Crystal; System; Theory; Remark; Result
decomposition of adsorbed RuH(PF₃) to adsorbed RuH and adsorbed PF₃ on the Ru(0001) surface; -; harmonic transition-state theory on RPBE//rev-vdW-DF2; "a bond is so stretched that an adsorbate may be little more than its pieces; a ligand is bound by another atom than usual; the barrier may be far too high, as the path may not begin at the reactant's lowest pose; the path may not begin at the reactant's pose; the saddle is mainly another motion than the bond's breaking"; "200 °C forward rate constant, log10(k/s⁻¹) 7.5; 300 °C forward rate constant, log10(k/s⁻¹) 8.4; 400 °C forward rate constant, log10(k/s⁻¹) 9.0"
splitting of CH₃NCH* into CH₃N* + CH* on the mixed aluminum/scandium-terminated Al₃Sc(111) surface; -; harmonic transition-state theory on rev-vdW-DF2; this method missed its lab check on barriers; "200 °C forward rate constant, log10(k/s⁻¹) 5.3; 300 °C forward rate constant, log10(k/s⁻¹) 6.7; 400 °C forward rate constant, log10(k/s⁻¹) 7.7; log10 of the site-normalized backward rate constant in s⁻¹ at unit coverages, 300 °C 0.7"
reaction Ni(Me-amd)* → Ni(CH3NC(CH3)NCH2)* + H* on Ni-terminated δ-Ni2Si(100) (axes b < a < c); Me-amd: N,N'-dimethylacetamidinate; harmonic transition-state theory on RPBE//rev-vdW-DF2; the barrier may be too low, as DFT didn't follow the whole path; "200 °C forward rate constant, log10(k/s⁻¹) 5.0; 300 °C forward rate constant, log10(k/s⁻¹) 6.4; 400 °C forward rate constant, log10(k/s⁻¹) 7.4; log10 of the site-normalized backward rate constant in s⁻¹ at unit coverages, 300 °C 8.3"
Mo(CH₂CHCH₂)* + O* → Mo* + CH₂CH(CH₂)O* on Mo(111); -; harmonic transition-state theory on RPBE//rev-vdW-DF2; "the saddle has no imaginary mode on a rigid slab; the saddle is only one stage's, and another may be higher; DFT didn't follow the whole path"; "log10 k_fwd (s⁻¹ per site, unit coverages) at 200 °C -11.6; log10 k_fwd (s⁻¹ per site, unit coverages) at 300 °C -7.5; log10 k_fwd (s⁻¹ per site, unit coverages) at 400 °C -4.6; log10 of the site-normalized backward rate constant in s⁻¹ at unit coverages, 300 °C 5.6"
reaction Al(dmap)Cl* → Al(dmap)* + Cl* on Al/Ni-terminated NiAl(110); dmap: 1-dimethylamino-2-propoxide; harmonic transition-state theory on r2SCAN+rVV10//rev-vdW-DF2; the same calculation in rev-vdW-DF2 missed its lab check on barriers; "200 °C forward rate constant, log10(k/s⁻¹) 4.9; 300 °C forward rate constant, log10(k/s⁻¹) 6.3; 400 °C forward rate constant, log10(k/s⁻¹) 7.3"
reaction NiCp2* → Ni(cyclo[CCHCHCHCH])(Cp)* + H* on Ni/Si-terminated NiSi(111) precovered with 1.9 (Cp) per nm²; 1.54 nm² cell; harmonic transition-state theory on RPBE//rev-vdW-DF2; may be too fast, as any rise to the separated fragments isn't counted; "200 °C forward rate constant, log10(k/s⁻¹) 2.3; 300 °C forward rate constant, log10(k/s⁻¹) 4.4; 400 °C forward rate constant, log10(k/s⁻¹) 5.8"
reaction Ir(EtCp)(cod)* → Ir(cod)* + (EtCp)* on Ir(111); cod: 1,5-cyclooctadiene; harmonic transition-state theory on r2SCAN+rVV10//rev-vdW-DF2; "the same calculation in rev-vdW-DF2 missed its lab check on barriers; the saddle is mainly another motion than the bond's breaking"; "200 °C forward rate constant, log10(k/s⁻¹) 4.9; 300 °C forward rate constant, log10(k/s⁻¹) 6.4; 400 °C forward rate constant, log10(k/s⁻¹) 7.4; log10 of the site-normalized backward rate constant in s⁻¹ at unit coverages, 300 °C -21.6; log10 of the fraction of gas-phase collisions with the surface that lead to reaction at 300 °C 0.0"
reaction AlH(acac)* → Al(acac)* + H* on Rh(111); acac: acetylacetonate; harmonic transition-state theory on RPBE//rev-vdW-DF2; -; "200 °C forward rate constant, log10(k/s⁻¹) 12.9; 300 °C forward rate constant, log10(k/s⁻¹) 13.0; 400 °C forward rate constant, log10(k/s⁻¹) 13.0; log10 of the site-normalized backward rate constant in s⁻¹ at unit coverages, 300 °C 13.1"